We ran r2SCAN+rVV10 on melt-quenched amorphous 67.5SiO$_2$–24.5B$_2$O$_3$–7.9P$_2$O$_5$ (mol%) (remark: a learned potential made the glass; this method failed its lab check; its conductivities tend to be low) and found that its Allen–Feldman (AF) thermal conductivity at T = 300 K is 0.767 W m⁻¹ K⁻¹ and its thermal diffusivity (300 K) is 0.458 mm²/s.
When melt-quenched amorphous 38.7SiO$_2$–26.5SrO–24.3TiO$_2$–10.5Al$_2$O$_3$ (mol%) is calculated with r2SCAN+rVV10 (remark: a learned potential made the glass; this method failed its lab check; its conductivities tend to be low), the Allen–Feldman (AF) thermal conductivity at T = 300 K is 0.763 W m⁻¹ K⁻¹ and the thermal diffusivity (300 K) is 0.376 mm²/s.
We ran r2SCAN+rVV10 on melt-quenched amorphous As$_{24}$Se$_{68}$Te$_8$ (remark: a learned potential made the glass; this method failed its lab check; its conductivities tend to be low) and found that its Allen–Feldman (AF) thermal conductivity at T = 300 K is 0.145 W m⁻¹ K⁻¹ and its thermal diffusivity (300 K) is 0.111 mm²/s.
When melt-quenched amorphous Ge$_{23}$Se$_{53}$S$_{24}$ is calculated with r2SCAN+rVV10 (remark: a learned potential made the glass; this method failed its lab check; its conductivities tend to be low), the Allen–Feldman (AF) thermal conductivity at T = 300 K is 0.131 W m⁻¹ K⁻¹ and the thermal diffusivity (300 K) is 0.103 mm²/s.
When melt-quenched amorphous C$_{56}$H$_{28}$Si$_{11}$O$_5$ (density 1.690 g/cm³) is calculated with r2SCAN+rVV10 (remark: a learned potential made the glass; this method failed its lab check; its conductivities tend to be low), the Allen–Feldman (AF) thermal conductivity at T = 300 K is 0.619 W m⁻¹ K⁻¹ and the thermal diffusivity (300 K) is 0.406 mm²/s.
We ran r2SCAN+rVV10 on melt-quenched amorphous Ge$_{28}$As$_{21}$Se$_{51}$ (remark: a learned potential made the glass; this method failed its lab check; its conductivities tend to be low) and found that its Allen–Feldman (AF) thermal conductivity at T = 300 K is 0.166 W m⁻¹ K⁻¹ and its thermal diffusivity (300 K) is 0.120 mm²/s.
When melt-quenched amorphous Ge$_{29}$As$_{22}$Se$_{27}$S$_{22}$ is calculated with r2SCAN+rVV10 (remark: a learned potential made the glass; this method failed its lab check; its conductivities tend to be low), the Allen–Feldman (AF) thermal conductivity at T = 300 K is 0.171 W m⁻¹ K⁻¹ and the thermal diffusivity (300 K) is 0.121 mm²/s.
When melt-quenched amorphous 71SiO$_2$–29Al$_2$O$_3$ (mol%) is calculated with r2SCAN+rVV10 (remark: a learned potential made the glass; this method failed its lab check; its conductivities tend to be low), the Allen–Feldman (AF) thermal conductivity at T = 300 K is 1.00 W m⁻¹ K⁻¹ and the thermal diffusivity (300 K) is 0.515 mm²/s.
We ran r2SCAN+rVV10 on melt-quenched amorphous Ga$_{14}$Ge$_{11}$S$_{75}$ (remark: a learned potential made the glass; this method failed its lab check; its conductivities tend to be low) and found that its Allen–Feldman (AF) thermal conductivity at T = 300 K is 0.191 W m⁻¹ K⁻¹ and its thermal diffusivity (300 K) is 0.136 mm²/s.
We ran r2SCAN+rVV10 on melt-quenched amorphous Si$_{74}$C$_{13}$N$_{13}$ (density 2.398 g/cm³) (remark: a learned potential made the glass; this method failed its lab check; its conductivities tend to be low) and found that its Allen–Feldman (AF) thermal conductivity at T = 300 K is 0.784 W m⁻¹ K⁻¹ and its thermal diffusivity (300 K) is 0.441 mm²/s.
We ran r2SCAN+rVV10 on amorphous As31Ge24Se37Te8 (remark: a learned potential made the glass; this method failed its lab check; its conductivities tend to be low) and found that its Allen–Feldman (AF) thermal conductivity at T = 300 K is 0.150 W m⁻¹ K⁻¹ and its thermal diffusivity (300 K) is 0.109 mm²/s.
When amorphous Ta58Ge31Al11 oxide is calculated with r2SCAN+rVV10 (remark: a learned potential made the glass; this method failed its lab check; its conductivities tend to be low), the Allen–Feldman (AF) thermal conductivity at T = 300 K is 0.638 W m⁻¹ K⁻¹ and the thermal diffusivity (300 K) is 0.295 mm²/s.